With LDA, we obtain for the titanium tin indium oxide TiSn5In2O2 (No. 139) (remark: doubtful: it includes the strain energy of another functional's geometry) an energy of mixing from Ti3InO and Sn3InO in the Pm-3m structure of 22.22 meV/atom.